Compound	Space group	Case	Theory	Remark	Result	lab value
Ag2Cu5Al5	P3m1, No. 156	Ga at the Al position (site 4 of 5), 20% Ga-doped	DFT-LDA	-	density of states within about 0.4 eV of the Fermi energy 0.309 states/eV per atom	-
NaLiZnTe2(11-20) slab	P3m1, No. 156	11.0 Å thin film	GGA-PBEsol	-	ionization energy 4.88 eV	-
Ba3Hg2P4	C2/m, No. 12	-	PET-OMAD-S (machine-learned potential)	-	Hill-averaged shear modulus GH 26.06 GPa; Hill Young's modulus EH 65.86 GPa; maximum phonon frequency at Γ (simulation cell) 408.4 cm^-1; isotropic Poisson ratio (VRH) 0.264; polycrystalline P-wave velocity 3.539 km/s; transverse acoustic velocity vT in polycrystalline form 2.005 km/s	-
YGaAl2	P4/mmm, No. 123	Si at the Al position, on 1 of 16 sublattice sites	GGA-PBEsol	-	substitution energy 0.14 eV	-
B11 TiAu	-	Ge at the Au position, on 1 of 16 sublattice sites	TM	doubtful: it includes the strain energy of another functional's geometry	substitution energy 0.12 eV	-
Al5AsSb4	I-4, No. 82	Te at the Sb position, on 1 of 16 sublattice sites	DFT-LDA	doubtful: it includes the strain energy of another functional's geometry	substitution energy 0.43 eV	-
BaAgGaGe2(1 0 0) slab	I-4m2, No. 119	9.2 Å thin film	DFT-LDA	-	surface energy σ 0.86 J/m2	-
wurtzite boron phosphide	-	Au at the B position, on 1 of 36 sublattice sites	HSE	-	theoretical maximum bandgap in the neighbourhood of the Fermi energy 0.675 eV; theoretical energy of the lowest unoccupied state relative to the highest occupied state 0.000 eV	undoped BP (phase not stated): band gap 2.1 eV (indirect, approximate)
GaAlAsSb	P3m1, No. 156	neutral Ga-on-Sb antisite (next to 4 Ga), pure-element reservoirs, 36-atom supercell	PET-OMat-S (machine-learned potential)	-	defect formation enthalpy ΔHf 0.94 eV	-
TiTa8(1 1 0) slab	I4/mmm, No. 139	13.9 Å thin film	r²SCAN	-	work function 4.87 eV	-
YScN2	Pmmm, No. 47	-	EV93	doubtful: the gap is so narrow that the bands may be inverted	hole eff. mass (directional harmonic avg.) 0.372 m_0	-
PdAuIn	R-3m, No. 166	-	SevenNet-0 (machine-learned potential)	doubtful: the cell is unstable against strain in DFT	Hill-averaged shear modulus GH 7.37 GPa; Hill Young's modulus EH 21.45 GPa; c11 113.3 GPa; c12 99.77 GPa; c13 54.38 GPa; c33 99.44 GPa	-